First-principles data

crystal, symmetry, case, theory, remark, result
Bi6CeLa2Sn3, C2/m, -, rMS-RPBEl, doubtful: it includes the strain energy of another functional's geometry, mixing energy relative to LaSnBi2 and CeSnBi2 in the P4/mmm structure -0.105 meV/atom
B2 RhAl, Pm-3m, "Pt substituting for Rh, 1 in 16", BEEF-vdW, -, density of states within about 0.4 eV of the Fermi energy 0.416 states/eV per atom
GeSbV6, Pm-3, "substitutional P on the Sb site, substituted fraction x = 1/4", PBEsol, -, density of states within about 0.4 eV of the Fermi energy 1.108 states/eV per atom
Ba4BiOP(100) surface, I4mm, 7.7 Å slab, r2SCAN, -, WF 2.53 eV
ClMo3Se7Ta, Cm, far configuration, PET-MAD-S 1.6 (machine-learned potential), doubtful: it includes the strain energy of another functional's geometry, binding energy Eb of the defect pair (negative for attraction) -0.893 eV
Ge2Si3, I41, "neutral Si vacancy (next to 2 Ge and 2 Si), 40-atom cell, Ge-rich", PET-OMAD-S (machine-learned potential), -, E_f 2.58 eV
La8P3SbTe4, R-3m, "neutral Sb-on-Te antisite defect (site 2 of 2), 32-atom cell, μi = μi(pure element)", MACE-MPA-0 (machine-learned potential), -, E_f 0.95 eV
GaIr4TiZn2, P4/mmm, "substitutional Hf on the Ti site, substituted fraction x = 1/4", r2SCAN, -, density of states within about 0.4 eV of the Fermi energy 0.188 states/eV per atom